DFT results

Within vdW-DF3-opt2, F incorporated on the C sublattice (site 2 of 2) in Ti4C3S (P63/mmc) (16.7% F doping) is found to have a DOS within ~0.4 eV of E_F of 0.434 states/eV per atom.

FeRh2Pt(100) (I-4m2) (3.8 Å thick) was studied in r2SCAN, where its DOS within ~0.2 eV of E_F equals 1.040 states/eV per atom, its spin polarization near the Fermi level equals -35.05 % and its largest atomic spin magnetic moment equals 3.396 μ_B.

Within r2SCAN, Au incorporated on the Ni sublattice in Ta3Ni (Pm-3n) (1-in-8 replacement) is found to have an a-axis length of 5.084 angstrom, a mean dopant–neighbour distance over the 12 closest atoms of 2.900 angstrom and a volumetric strain based on volume per atom of 1.163 %.

Within PBEsol, Zn4SeTe3 (Cm) is found to have an incompressibility of 53 GPa.

Within HSE06, a neutral Te-on-Se antisite in MgHg3Se2Te2 (Cmm2) (calculated in a cell of 32 atoms) is found to have a calculated maximum bandgap in the neighbourhood of the Fermi energy of 0.674 eV and a calculated energy gap between occupied and unoccupied states of 0.674 eV.

A neutral Hf-on-Fe antisite in HfFe4Ge2 (P42/mnm) (28-atom cell) was studied in r2SCAN, where its DOS within ~0.4 eV of E_F equals 0.573 states/eV per atom, its spin polarization near the Fermi level equals -24.28 %, its net spin magnetic moment per cell equals 35.17 μ_B and its largest atomic spin magnetic moment equals 2.775 μ_B.

Within r2SCAN+SOC, Cd2HgSSe2(010) (Cmc21) (3.7 Å thick) (remark: doubtful: it includes the strain energy of another functional's geometry) is found to have a surface energy σ of 0.25 J/m2.

Ba2SbSnP (P21/m) was studied in MS-PBEl (remark: doubtful: the gap is so narrow that the bands may be crossed or inverted), where its calculated minimum direct energy gap equals 0.583 eV.

A neutral missing vanadium atom in VCu5Al2 (Pmmm) (calculated in a cell of 32 atoms) was studied in HSE03, where its DOS within ~0.4 eV of E_F equals 0.238 states/eV per atom, its spin polarization near the Fermi level equals -3.15 %, its net spin magnetic moment per cell equals 2.626 μ_B and its largest atomic spin magnetic moment equals 2.421 μ_B.

Mo incorporated on the W sublattice in Ta3W (P4/mmm) (1-in-8 replacement) was studied in r2SCAN, where its DOS within ~0.4 eV of E_F equals 1.048 states/eV per atom.

Within PBEsol, a (110)-oriented film of Fe5CoNi4 (~8 Å slab cut parallel to {310} of the tetragonal parent structure, with Pt occupying the outermost Fe sites) is found to have an electron work function of 4.72 eV.

Within r2SCAN+D3(BJ), NaAgTeI6 (R3) is found to have a calculated bandgap of 1.74 eV.

Within DD-RSH-CAM, Mg incorporated on the W sublattice in Ba3W2O9 (R-3c) (1-in-4 replacement) is found to have a calculated energy gap between occupied and unoccupied states of 2.346 eV, a net spin magnetic moment per cell of 4 μ_B and a largest atomic spin magnetic moment of 0.838 μ_B.

Within TM, a free-standing 2D crystal of LaFAt2 (R3m) (number of layers: 1) is found to have an electron affinity χ of 3.51 eV.

Mg2Ta2Ir3 (R-3m) was studied in LDA, where its DOS within ~0.4 eV of E_F equals 0.407 states/eV per atom.

Within sX-LDA, Al2PAs(100) (Pca21) (6.8 Å thick) is found to have an electron affinity χ of 4.08 eV.

Within HSE06, Cl incorporated on the B sublattice in CrB-type tantalum monoboride (12.5% Cl doping) is found to have a DOS within ~0.4 eV of E_F of 0.244 states/eV per atom.

Within MS-PBEl, Mg3Ir2Ag(110) (P4/mmm) (9.0 Å thick) is found to have an electron work function of 4.23 eV.

Within PBEsol, the (10-10) surface plane of AgF (silver monofluoride) (P63/mmc) (5.3 Å thick) is found to have a surface energy σ of 0.28 J/m2.

A sheet of AlPSe3 (R3) (2 layers) was studied in HSE06+D3(BJ), where its calculated bandgap equals 0.90 eV.

CoPt2Pd (P4/mmm) was studied in PBEsol, where its incompressibility equals 249 GPa.

CeNiSb2(100) (P4/nmm) (13.0 Å thick) was studied in HSE06, where its calculated bandgap equals 0.00 eV.

Within SOGGA11, a neutral missing Ti atom in TiCuAl (P-6m2) (36-atom supercell, elemental reference states) (remark: doubtful: it includes the strain energy of another functional's geometry) is found to have a formation energy E_f of 2.03 eV.

Mg incorporated on the Au sublattice in K5AuO2Te (P4/mmm) (1-in-4 replacement) was studied in PBEsol, where its net spin magnetic moment per cell equals 1 μ_B and its largest atomic spin magnetic moment equals 0.025 μ_B.

Within PBEsol+DMFT, Ni3GaTe2 (P63/mmc) is found to have a highest long-lived on-site d-electron moment in the paramagnetic (PM) phase of 0.087 μ_B, an instantaneous d-shell moment (maximum over sites) of 0.998 μ_B and a mass enhancement factor of 1.306.

Mg3Zn4S7 (Cm) was studied in mBEEF, where its calculated maximum bandgap in the neighbourhood of the Fermi energy equals 3.517 eV and its calculated energy gap between occupied and unoccupied states equals 3.517 eV.

Within AM05, IrRhZnSi (F-43m) is found to have a DOS within ~0.4 eV of E_F of 0.459 states/eV per atom.

Within PET-OMAD-S (machine-learned potential), IrSn4 (P4/nbm) is found to have a lowest ω_opt(Γ) (< 0 if imaginary) of 36.55 cm-1.

CsZnAs (C2/m) was studied in r2SCAN (remark: doubtful), where its electron band mass equals 0.28 m₀.

Within PET-OMat-S (machine-learned potential), Ta incorporated on the Sc sublattice (8-fold site) in Sc4Pt3Ag (R-3m) (1-in-16 replacement) is found to have a substitutional energy of 1.65 eV.

PtNi2(001) (I41/amd) (11.0 Å thick) was studied in r2SCAN, where its surface energy σ equals 2.07 J/m2.

KAuCdS2 (P2/c) was studied in HISS, where its calculated bandgap equals 3.35 eV.